First-principles data

compound	system	functional	remark	net reaction energy per atom removed [eV]
bare monoclinic ZrO2(-111)	reaction Zr* + 4 Hacac(g) → Zr vacancy holding 4 H + Zr(acac)4(g) at a top Zr atom (originally bonded to 6 O), 1.33 nm² cell	r²SCAN+rVV10	this method missed its lab check on which materials etch	-2.40
β-ZrF4(100)	reaction Zr* + 4 F* + 2 CH4(g) → Zr vacancy + ZrF2(CH3)2(g) + 2 HF(g) at a top Zr atom (originally bonded to 6 F), 1.54 nm² cell	rev-vdW-DF2//r²SCAN+rVV10	r2SCAN+rVV10 missed its lab check on which materials etch	7.33
alpha-AlF3(11-20)	reaction Al* + 3 F* + 3 Hacac(g) → Al vacancy + Al(acac)3(g) + 3 HF(g) at a top Al atom (originally bonded to 5 F), simulation cell with a 1.39 nm² cross-section parallel to the surface	r²SCAN+rVV10	this method missed its lab check on which materials etch	3.06
fluorinated wurtzite ZnO(10-10) with 11.9 F/nm²	reaction Zn* + 2 F* + PMe3(g) → Zn vacancy + ZnF2(PMe3)(g) at a top Zn atom (originally bonded to 4 F and 1 O), simulation cell with a 1.34 nm² cross-section parallel to the surface	rev-vdW-DF2//r²SCAN+rVV10	not checked against measurements; the surface is metastable, as it has a lower form	1.28